Computed values

crystal	space group	case	method	remark	result
ordered Hf0.5Zr0.5O2	#7	H interstitial adjacent to a W-on-Hf substitution, polar orthorhombic phase, Hf and Zr in alternate (001) planes, charge +1, spin 1, about C1 symmetry, nucleus: Hf with 7 O at 2.04 to 2.26 Å, 3.48 Å from the atom with the most spin	DD-PBE0 on HSE06 geometries	hardly checked against measurements for such a metal; the isotropic part lacks core polarization	isotropic ¹⁷⁷Hf hyperfine coupling a 6.73 MHz; axial ¹⁷⁷Hf hyperfine coupling b (A∥ = a + 2b) 0.35 MHz
isolated Rh adatom at the B-type step (triangular microfacet) on Ir(111)	-	-	transition-state theory on PBEsol with r2SCAN+rVV10's prefactor	the same calculation in r2SCAN+rVV10 missed its lab check on barriers; the prefactor is assumed, and may be tenfold off	rate per path of descending the step by exchange (25 °C) 0.043 s⁻¹; rate per path of descending the step by exchange (100 °C) 24 s⁻¹; rate per path of descending the step by exchange (250 °C) 33000 s⁻¹; rate per path of descending the step by exchange (400 °C) 1.8e+06 s⁻¹
bare amorphous Al2O3	-	ligand transfer O* + TiF4 → O-TiF3* + F*, which hands F to a top Al atom (originally bonded to 3 O), 1.11 nm² cell	r2SCAN+rVV10	not checked against measurements; a higher saddle may lie on the way; includes a rearrangement of the surface; one patch of a glass that a learned potential made	reverse barrier 0.54 eV
(Sr, Zr) co-substituted perovskite BaTiO3 (4 Sr on Ba sites and 4 Zr on Ti sites per 8 formula units)	-	single SQS, zero stress, space group P1, pseudocubic axes with a ≤ b ≤ c	LDA	not checked against measurements; the cell is polar, so this may be a frozen ferroelectric's response; includes local shifts around the defects	ionic polarization from formal charges 12.4 μC/cm²
intermediate in the aqueous cleavage of the Si-N bond of Si(NH2)3-NH2 (a cluster model of silicon nitride) by water	-	2 further explicit waters, in pure water, associative path; at this point: adduct	B3LYP-D4/C-PCM	-	Si-N distance (bond to the leaving group) 2.111 Å; Si-O distance (new bond) 1.739 Å; angle between the new bond and the bond to the leaving group 176 degrees
amorphous SiCN:H dielectric whose H atomic fraction is 21% (represented by Si46N32C26H28)	-	reaction Si-C + H2 → Si-H + H-C of one molecule with one Si-C bond, Si–C 1.96 Å, one bond taken as typical, target Si linked to 3 N and 1 C, outgoing C linked to 4 Si at 111°/122°/127° to the bond	r2SCAN+rVV10	the glass is a bond-switching model; this glass's gap and easiest reactions may be those of defects	zero-point correction to the energy of the molecule beside the bond before it reacts (relative to the free gas and the empty glass) 0.11 eV; zero-point correction to the reaction energy (from the free gas and the empty glass) 0.32 eV
gaseous Ni(OH)(dmap)	-	name: (1-dimethylamino-2-propoxo)(hydroxo)nickel	ωB97M-V without VV10//ωB97X-D3(BJ)	-	dipole moment 2.81 D
excess Sb atom in non-crystalline Ta4N5	-	largest-void insertion with ionic relaxation, mean of the per-site values	RPBE on r2SCAN geometries	not checked against measurements; a learned potential made the glass; an estimate, as the glass settled further at some sites	solution energy (against bulk Sb) 1.62 eV
C	Fd-3m	Sb on C's site, charge 0, spin 1/2, about C3v symmetry, nucleus: C with 4 C at 1.54 to 1.55 Å, 4.37 Å from the atom with the most spin, mean of 3 alike	PBEsol on HSE06 geometries	the cell is far too small for this state	isotropic ¹³C hyperfine coupling a 28.8 MHz; axial ¹³C hyperfine coupling b (A∥ = a + 2b) 0.06 MHz; net spin on the atom (in its Voronoi cell) 0.005 electrons
2H-WS2	-	missing W atom, net spin moment: 0 μB for charge 0, 1 μB for charge -1	r2SCAN	-	mass-weighted displacement ΔQ between the charge states (0/-1) 1.38 amu^½ Å; largest displacement of an atom between the charge states (0/-1) 0.06 Å
amorphous In-Ga mixed oxide with a molar In-to-Ga ratio of 2:1	-	O atom (bonded to 2 In and 1 Ga; 3.02 Å from the defect) at an O vacancy with one H 4.1 Å away (charge -1; as H on metal; the missing O was bonded to 1 In and 2 Ga; the metals nearest to the vacant site are In at 1.6 Å, In at 1.6 Å, In at 2.9 Å, In at 3.2 Å and Ga at 3.5 Å)	r2SCAN	not checked against measurements; a learned potential made the glass; metals trap two of the electrons, and in HSE06 such forms are almost never as stable as charge +1; without the cell's charged background, about 0.2 eV higher per unit of positive charge; with the core hole its sign may differ	initial-state O 1s binding-energy shift (relative to its element's mean in the defect-free film) -0.21 eV; initial-state O 1s binding-energy shift (relative to the same atom without the defect) -0.22 eV
Pca2₁ ZrO2 with 12.5% Ti on the cation sites	-	film orientation (111), biaxial strain +2%, one Zr28Ti4O64 SQS, switching path: uniform, polar ↔ spacer layer swap	LDA	not checked against measurements; the polar phase is strongly distorted	energy of the reversed state relative to the start, with the dopants left in place -2.3 meV per formula unit; spontaneous polarization (half the charge switched along c) 45.3 μC/cm²
MgAl2O4 spinel	Fd-3m	Pd on Al's site, in the growth that favours it most, with chemical potentials relative to the elements of -0.08 eV for Pd and -6.77 eV for Al	r2SCAN with HSE06 band edges	an unsure finite-size correction; not checked against measurements	formation energy with Fermi level at valence band top (charge -3) 17.32 eV
clean h-La2O3(0001) surface	-	C atom (in C2H5S; bonded to 3 H and C) of reacted EtSH (split into C2H5S (on La) and H (on O)), surface coverage 0.83 nm⁻²	HSE06 ΔSCF on r2SCAN+rVV10 geometries	its lab check passed, but had no case like this; other products may be lower; a little less sure, as it converged slowly	core-level C 1s binding energy (from the vacuum level of the adsorbate-free surface, calibrated to one measured line) 289.50 eV
S substituting for Si at the coincidence interface of tetragonal MoSi2(110) with Ti(0001)	-	one solute atom per 0.71 nm², matched at 4:9 surface cells, rotated by 0.1°, Ti strained by 2.8% and 2.5%	r2SCAN	not checked against measurements; an idealized interface, with no sites tried inside the Ti; a lower structure may exist; a lower, rearranged form isn't counted	segregation energy from a substitutional site in bulk MoSi2 (negative if bound) (most stable site) -1.64 eV
Pt_Si near the Si3N4/Si(001) interface	-	z = 3.9 Å into Si, with z = 0 at interface 1	TASK	one site in one model; one charge is only metastable	transition level above valence band of Si (+2/+1) -0.65 eV; transition level above valence band of Si (+1/0) -0.11 eV; transition level above valence band of Si (-1/-2) 1.26 eV